DFT results

Calculations on Al2Zn3Se6 [C2, No. 5] with r2SCAN+rVV10 yield a formation energy of -0.91 eV/atom. Calculations on Nb3Te2 [C2/m] with r2SCAN+rVV10 yield a formation energy of -0.33 eV/atom. Calculations on Pd3Ta2Se8 [Pbam, No. 55] with r2SCAN+rVV10 yield a formation energy of -0.70 eV/atom. Calculations on RhMnGe [Ima2, No. 46] with r2SCAN meta-GGA yield a formation energy of -0.53 eV/atom.